Calculated properties

At the DFT (PBE) level, the CsRu2Se2 (001) surface in I4/mmm, no. 139 shows a workfunction of 1.6 eV.
At the r2SCAN meta-GGA level, the Y3PbB (110) surface in Pm-3m, no. 221 shows a specific surface energy of 1.2 J/m^2.